| formula | case | functional | remark | result |
|---|---|---|---|---|
| α-cristobalite SiO2(101) with a surface fluorine density of 4.9 nm⁻² | etch step (*O)3SiF + CF3(g) → (*O)2SiF(CF3) + *O• (CF3• breaking the Si-O back bond, from the Si side), periodic slab with a lateral area of 1.63 nm² | HSE06-D3(BJ)//r2SCAN+rVV10 with a ωB97M-V cluster correction | not checked against measurements | energy change on adsorption of the intact reactant (negative if bound) -0.15 eV; reaction energy ΔEr (product relative to isolated reactants) 2.23 eV |
| H-terminated Ge(111) with one H per top-layer Ge atom | reaction Ge-H* + SiH3(NiPr2) → Ge-SiH3* + HNiPr2 (ligand exchange on a hydrogen-ended surface), 1.25 nm² slab cell | HSE06-D3(BJ)//r2SCAN+rVV10 | not checked against measurements | energy of adsorption before reaction, with negative values for bound states -0.58 eV; energy change on going from the separated reactants to the separated products -0.32 eV; reaction energy from separated reactants to adsorbed products, before desorption -0.55 eV; E_des (product) 0.23 eV |
| Cl-terminated Si(111) | reaction GeH2(g) + Cl* → GeH2Cl* (insertion in a surface bond) at a surface Si atom, periodic cell with a 1.15 nm² cross section | HSE06-D3(BJ)//r2SCAN+rVV10 | not checked against measurements | energy change on reactant adsorption (adsorbed minus separated) -0.36 eV; ΔE_rxn (separated reactants → product) -1.88 eV |
| β-Si3N4(0001) with 6.0 NH2 and 6.0 NH per nm² | reaction N-H* + SbCl3 → N-SbCl2* + HCl (first ligand exchange), 1.50 nm² cell | HSE06-D3(BJ)//r2SCAN+rVV10 | not checked against measurements | energy of adsorption before reaction, with negative values for bound states -1.49 eV; energy change on going from the separated reactants to the separated products 0.10 eV; reaction energy ΔE, separated reactants → separated products, at the most favorable site found 0.04 eV |
| bare InAs(110) | etch step HF(g) → F (on 1 In) + H (on 1 As) (HF splitting its H-F bond, starting over In and As), 1.57 nm² cell | RPBE//r2SCAN+rVV10 | not checked against measurements | energy change on adsorption of the intact reactant (negative if bound) -0.24 eV; reaction energy ΔEr (product relative to isolated reactants) -0.11 eV; E_product,min − E_reactants for the same dissociation, product bonding not necessarily as written -0.27 eV |
| hydroxylated α-Al2O3 substrate, (0001) face, bridging OH site density 15.3 nm⁻² | reaction Fe(CO)5 → Fe(CO)4* + CO (neutral ligand's displacement), 1.37 nm² slab cell | HSE06-D3(BJ)//r2SCAN+rVV10 | not checked against measurements | energy of adsorption before reaction, with negative values for bound states -0.69 eV; energy change on going from the separated reactants to the separated products 0.53 eV; reaction energy from separated reactants to adsorbed products, before desorption 0.27 eV; E_des (product) 0.26 eV |
| monoclinic ZrO2(-111) surface, hydroxylated to 2.3 terminal OH nm⁻² and 2.3 bridging OH nm⁻², with 2.3 H2O nm⁻² | reaction O-H* + AlMe2(OiPr) → O-AlMe(OiPr)* + CH4 (first ligand exchange), 1.33 nm² slab cell | rev-vdW-DF2//r2SCAN+rVV10 | not checked against measurements; other bonds change too | energy of adsorption before reaction, with negative values for bound states -2.08 eV |
| adsorbate-free (10-10) surface of wurtzite-type ZnO | reaction Zr(NMe2)4 → Zr(NMe2)3* + NMe2* (dissociative adsorption), 1.34 nm² slab cell | RPBE//r2SCAN+rVV10 | not checked against measurements | energy of adsorption before reaction, with negative values for bound states -0.52 eV; ΔE_rxn from the separated reactants to the product -0.71 eV; reaction energy for the lowest-energy site found, from separated reactants to product -1.23 eV |